First-principles data

reaction Ru(PhEt)(chd)(g) + 37/2 O2(g) → Ru(s) + 14 CO2(g) + 9 H2O(g), PhEt: ethylbenzene, chd: 1,3-cyclohexadiene
functional: optB88-vdW//rev-vdW-DF2
remark: this method missed its lab check, putting depositions too far uphill
electronic energy change of the reaction, ΔE: -76.84 eV
free energy change of the reaction at 200 °C, 1 bar of each gas: -78.56 eV
free energy change of the reaction at 300 °C, 1 bar of each gas: -79.01 eV
free energy change of the reaction at 400 °C, 1 bar of each gas: -79.46 eV

reaction Pt(acac)2(g) + 2 Al(CH3)3(g) → Pt(s) + 2 Al(acac)(CH3)2(g) + 1/2 C2H4(g) + CH4(g), acac: acetylacetonate
functional: rev-vdW-DF2
remark: this method missed its lab check, putting depositions too far uphill
electronic energy change of the reaction, ΔE: -5.75 eV
free energy change of the reaction at 200 °C, 1 bar of each gas: -5.77 eV
free energy change of the reaction at 300 °C, 1 bar of each gas: -5.78 eV
free energy change of the reaction at 400 °C, 1 bar of each gas: -5.79 eV

reaction Ir(hfac)(CO)2(g) + 15/2 N2O(g) → Ir(s) + 5/2 CF2O(g) + 9/2 CO2(g) + 15/2 N2(g) + HF(g), hfac: hexafluoroacetylacetonate
functional: r²SCAN+rVV10//rev-vdW-DF2
remark: this method missed its lab check, putting depositions too far uphill
electronic energy change of the reaction, ΔE: -19.29 eV
free energy change of the reaction at 200 °C, 1 bar of each gas: -24.79 eV
free energy change of the reaction at 300 °C, 1 bar of each gas: -25.84 eV
free energy change of the reaction at 400 °C, 1 bar of each gas: -26.90 eV

reaction Ni(EtCp)2(g) + 2 SiH3N(CH3)2(g) → NiSi2(s) + 2 cyclo[C(CHCH3)CHCHCHCH](g) + 2 HN(CH3)2(g) + 3 H2(g)
functional: r²SCAN+rVV10//rev-vdW-DF2
remark: this method missed its lab check, putting depositions too far uphill
electronic energy change of the reaction, ΔE: 1.15 eV
free energy change of the reaction at 200 °C, 1 bar of each gas: -1.50 eV
free energy change of the reaction at 300 °C, 1 bar of each gas: -2.00 eV
free energy change of the reaction at 400 °C, 1 bar of each gas: -2.50 eV

reaction TiCpCl3(g) + 7/4 Si2H6(g) → TiSi2(s) + 3/2 SiCl2(g) + 5/2 C2H2(g) + 21/4 H2(g)
functional: rev-vdW-DF2
remark: this method missed its lab check, putting depositions too far uphill
electronic energy change of the reaction, ΔE: 7.55 eV
free energy change of the reaction at 200 °C, 1 bar of each gas: 3.00 eV
free energy change of the reaction at 300 °C, 1 bar of each gas: 2.17 eV
free energy change of the reaction at 400 °C, 1 bar of each gas: 1.32 eV

conversion of 5 gaseous Ti(C6H6)2, 3 gaseous SiCl4 and 6 gaseous H2 into solid Ti5Si3, 10 gaseous C6H6 and 12 gaseous HCl
functional: rev-vdW-DF2
remark: this method missed its lab check, putting depositions too far uphill
electronic energy change of the reaction, ΔE: 3.23 eV
free energy change of the reaction at 200 °C, 1 bar of each gas: -2.35 eV
free energy change of the reaction at 300 °C, 1 bar of each gas: -3.54 eV
free energy change of the reaction at 400 °C, 1 bar of each gas: -4.70 eV

reaction Co(Me-amd)2(g) + 5/7 Si2H6(g) → Co(s) + 10/7 [CH3][N]1[SiH]2[N]([CH3])[C]12[CH3](g) + 8/7 CH2NH(g) + 8/7 CH4(g), Me-amd: N,N'-dimethylacetamidinate
functional: RPBE//rev-vdW-DF2
remark: this method missed its lab check, putting depositions too far uphill
electronic energy change of the reaction, ΔE: -0.53 eV
free energy change of the reaction at 200 °C, 1 bar of each gas: -1.85 eV
free energy change of the reaction at 300 °C, 1 bar of each gas: -2.13 eV
free energy change of the reaction at 400 °C, 1 bar of each gas: -2.40 eV

reaction 2 Ni(iPr-dad)2(g) + 9/2 [AlH(CH3)2]2(g) → Ni2Al3(s) + 6 AlH2(CH3)(g) + 12 CH3CCH(g) + 8 HCN(g) + 41/2 H2(g), iPr-dad: 1,4-diisopropyl-1,4-diazabutadiene
functional: optB88-vdW//rev-vdW-DF2
remark: this method missed its lab check, putting depositions too far uphill
electronic energy change of the reaction, ΔE: 48.97 eV
free energy change of the reaction at 200 °C, 1 bar of each gas: 14.70 eV
free energy change of the reaction at 300 °C, 1 bar of each gas: 8.86 eV
free energy change of the reaction at 400 °C, 1 bar of each gas: 3.00 eV

the reaction Cu(hfac)(vtms)(g) + Al(CH3)3(g) → Cu(s) + Al(hfac)(CH3)2(g) + vtms(g) + CH3(g), hfac: hexafluoroacetylacetonate, vtms: vinyltrimethylsilane, SiC5H12
functional: rev-vdW-DF2
remark: this method missed its lab check, putting depositions too far uphill
electronic energy change of the reaction, ΔE: -0.17 eV
free energy change of the reaction at 200 °C, 1 bar of each gas: -0.96 eV
free energy change of the reaction at 300 °C, 1 bar of each gas: -1.10 eV
free energy change of the reaction at 400 °C, 1 bar of each gas: -1.25 eV

reaction 3 Ni(s) + SiH(CH3)3(g) → Ni3Si(s) + 1/2 C(s) + 5/2 CH4(g)
functional: RPBE//rev-vdW-DF2
remark: not checked against measurements
electronic energy change of the reaction, ΔE: -2.06 eV
free energy change of the reaction at 200 °C, 1 bar of each gas: -2.81 eV
free energy change of the reaction at 300 °C, 1 bar of each gas: -2.96 eV
free energy change of the reaction at 400 °C, 1 bar of each gas: -3.11 eV

the reaction 2 Ni(iPr-dad)2(g) + 3/2 SiHCl3(g) → Ni2Si(s) + 2 iPr-dad(g) + 1/2 SiCl4(g) + 2 CH3CHCH2(g) + 2 CH2CCH2(g) + 4 HCN(g) + 7/2 H2(g) + 5/2 HCl(g), iPr-dad: 1,4-diisopropyl-1,4-diazabutadiene
functional: rev-vdW-DF2
remark: this method missed its lab check, putting depositions too far uphill
electronic energy change of the reaction, ΔE: 13.23 eV
free energy change of the reaction at 200 °C, 1 bar of each gas: 1.51 eV
free energy change of the reaction at 300 °C, 1 bar of each gas: -0.59 eV
free energy change of the reaction at 400 °C, 1 bar of each gas: -2.68 eV

the reaction MoOCl4(g) + 2 Al(CH3)3(g) → Mo(s) + 2 Al(CH3)Cl2(g) + CO(g) + 3 CH4(g)
functional: optB88-vdW//rev-vdW-DF2
remark: this method missed its lab check, putting depositions too far uphill
electronic energy change of the reaction, ΔE: -3.42 eV
free energy change of the reaction at 200 °C, 1 bar of each gas: -5.10 eV
free energy change of the reaction at 300 °C, 1 bar of each gas: -5.44 eV
free energy change of the reaction at 400 °C, 1 bar of each gas: -5.77 eV

reaction MoI4(g) + 2 SiH4(g) → MoSi2(s) + 4 H2(g) + 2 I2(g), per MoI4 consumed
functional: r²SCAN+rVV10//rev-vdW-DF2
remark: this method missed its lab check, putting depositions too far uphill
electronic energy change of the reaction, ΔE: -0.30 eV
free energy change of the reaction at 200 °C, 1 bar of each gas: -1.78 eV
free energy change of the reaction at 300 °C, 1 bar of each gas: -2.06 eV
free energy change of the reaction at 400 °C, 1 bar of each gas: -2.34 eV

the reaction NiCp2(g) + SiH2I2(g) → NiSi(s) + 2 CpH(g) + I2(g)
functional: optB88-vdW//rev-vdW-DF2
remark: this method missed its lab check, putting depositions too far uphill
electronic energy change of the reaction, ΔE: -0.63 eV
free energy change of the reaction at 200 °C, 1 bar of each gas: -1.11 eV
free energy change of the reaction at 300 °C, 1 bar of each gas: -1.22 eV
free energy change of the reaction at 400 °C, 1 bar of each gas: -1.33 eV

reaction Co(acac)2(g) + 2 SiH2Cl2(g) → CoSi2(s) + 2 CH3CCH(g) + 2 HCHO(g) + 2 CO(g) + H2(g) + 4 HCl(g), acac: acetylacetonate
functional: optB88-vdW//rev-vdW-DF2
remark: this method missed its lab check, putting depositions too far uphill
electronic energy change of the reaction, ΔE: 10.19 eV
free energy change of the reaction at 200 °C, 1 bar of each gas: 3.70 eV
free energy change of the reaction at 300 °C, 1 bar of each gas: 2.52 eV
free energy change of the reaction at 400 °C, 1 bar of each gas: 1.33 eV

overall reaction RuCl4(g) + (7/6) Al(CH3)3(g) = RuAl(s) + (1/6) AlCl3(g) + (7/2) CH3Cl(g)
functional: optB88-vdW//rev-vdW-DF2
remark: this method missed its lab check, putting depositions too far uphill
electronic energy change of the reaction, ΔE: -2.72 eV
free energy change of the reaction at 200 °C, 1 bar of each gas: -3.16 eV
free energy change of the reaction at 300 °C, 1 bar of each gas: -3.26 eV
free energy change of the reaction at 400 °C, 1 bar of each gas: -3.36 eV

the reaction Ni(EtCp)2(g) + 3 AlH3(N(CH3)3)(g) → NiAl3(s) + 2 EtCpH(g) + 3 N(CH3)3(g) + 7/2 H2(g), EtCpH: 1-ethylcyclopentadiene
functional: RPBE//rev-vdW-DF2
remark: this method missed its lab check, putting depositions too far uphill
electronic energy change of the reaction, ΔE: -3.32 eV
free energy change of the reaction at 200 °C, 1 bar of each gas: -5.97 eV
free energy change of the reaction at 300 °C, 1 bar of each gas: -6.51 eV
free energy change of the reaction at 400 °C, 1 bar of each gas: -7.05 eV

reaction Ru(CO)5(gas) + 2 Al(C2H5)3(gas) ⟶ RuAl2(solid) + 6 C2H4(gas) + 5 CO(gas) + 3 H2(gas)
functional: optB88-vdW//rev-vdW-DF2
remark: this method missed its lab check, putting depositions too far uphill
electronic energy change of the reaction, ΔE: 6.72 eV
free energy change of the reaction at 200 °C, 1 bar of each gas: -1.21 eV
free energy change of the reaction at 300 °C, 1 bar of each gas: -2.63 eV
free energy change of the reaction at 400 °C, 1 bar of each gas: -4.04 eV

reaction W(CO)6(g) + 9/2 N2H4(g) → W(s) + 6 HCN(g) + 3/2 N2(g) + 6 H2O(g)
functional: r²SCAN+rVV10//rev-vdW-DF2
remark: this method missed its lab check, putting depositions too far uphill
electronic energy change of the reaction, ΔE: 1.94 eV
free energy change of the reaction at 200 °C, 1 bar of each gas: -4.51 eV
free energy change of the reaction at 300 °C, 1 bar of each gas: -5.68 eV
free energy change of the reaction at 400 °C, 1 bar of each gas: -6.85 eV

the reaction 1/2 [NiCl2]2(g) + chd(g) → Ni(s) + C6H6(g) + 2 HCl(g), chd: 1,3-cyclohexadiene
functional: optB88-vdW//rev-vdW-DF2
remark: this method missed its lab check, putting depositions too far uphill
electronic energy change of the reaction, ΔE: -0.97 eV
free energy change of the reaction at 200 °C, 1 bar of each gas: -1.88 eV
free energy change of the reaction at 300 °C, 1 bar of each gas: -2.03 eV
free energy change of the reaction at 400 °C, 1 bar of each gas: -2.19 eV

reaction Rh(EtCp)(chd)(g) + 2 chd(g) → Rh(s) + 3 C6H6(g) + 7/2 C2H2(g) + 4 H2(g), chd: 1,3-cyclohexadiene
functional: optB88-vdW//rev-vdW-DF2
remark: this method missed its lab check, putting depositions too far uphill
electronic energy change of the reaction, ΔE: 7.61 eV
free energy change of the reaction at 200 °C, 1 bar of each gas: 1.36 eV
free energy change of the reaction at 300 °C, 1 bar of each gas: 0.30 eV
free energy change of the reaction at 400 °C, 1 bar of each gas: -0.78 eV

reaction 11/4 Hf(N(CH3)2)4(g) + 1/2 Si2Cl6(g) → Hf2Si(s) + 3/4 HfCl4(g) + 11 CH3NCH2(g) + 11/2 H2(g)
functional: r²SCAN+rVV10//rev-vdW-DF2
remark: this method missed its lab check, putting depositions too far uphill
electronic energy change of the reaction, ΔE: 15.67 eV
free energy change of the reaction at 200 °C, 1 bar of each gas: 4.42 eV
free energy change of the reaction at 300 °C, 1 bar of each gas: 2.46 eV
free energy change of the reaction at 400 °C, 1 bar of each gas: 0.50 eV

the reaction 82/5 CuAl(s) + Cu(dmap)2(g) → 29/15 Cu9Al4(s) + 2/3 Al2O3(s) + 4/3 Al4C3(s) + 2 AlN(s) + 6 CH4(g), dmap: 1-dimethylamino-2-propoxide
functional: RPBE//rev-vdW-DF2
remark: this method missed its lab check, putting depositions too far uphill
electronic energy change of the reaction, ΔE: -14.76 eV
free energy change of the reaction at 200 °C, 1 bar of each gas: -18.30 eV
free energy change of the reaction at 300 °C, 1 bar of each gas: -18.89 eV
free energy change of the reaction at 400 °C, 1 bar of each gas: -19.49 eV

the reaction Hf(N(CH3)2)4(g) + SiH3CH3(g) → HfSi(s) + 4 CH3NCH2(g) + 3 H2(g) + CH4(g)
functional: RPBE//rev-vdW-DF2
remark: this method missed its lab check, putting depositions too far uphill
electronic energy change of the reaction, ΔE: 3.86 eV
free energy change of the reaction at 200 °C, 1 bar of each gas: -0.55 eV
free energy change of the reaction at 300 °C, 1 bar of each gas: -1.34 eV
free energy change of the reaction at 400 °C, 1 bar of each gas: -2.12 eV

reaction Ru(acac)2(CO)2(g) + 3 [AlH(CH3)2]2(g) → RuAl6(s) + 2 CH3CCC(CH3)O(g) + 2 CO(g) + H2(g) + 10 CH3(g) + 2 CH4(g) + 2 H2O(g), acac: acetylacetonate
functional: r²SCAN+rVV10//rev-vdW-DF2
remark: this method missed its lab check, putting depositions too far uphill
electronic energy change of the reaction, ΔE: 21.12 eV
free energy change of the reaction at 200 °C, 1 bar of each gas: 9.69 eV
free energy change of the reaction at 300 °C, 1 bar of each gas: 7.54 eV
free energy change of the reaction at 400 °C, 1 bar of each gas: 5.41 eV

reaction ScCp3(g) + SiHCl3(g) + 5/2 H2(g) → ScSi(s) + 3 CpH(g) + 3 HCl(g)
functional: rev-vdW-DF2
remark: this method missed its lab check, putting depositions too far uphill
electronic energy change of the reaction, ΔE: 3.79 eV
free energy change of the reaction at 200 °C, 1 bar of each gas: 2.57 eV
free energy change of the reaction at 300 °C, 1 bar of each gas: 2.29 eV
free energy change of the reaction at 400 °C, 1 bar of each gas: 2.03 eV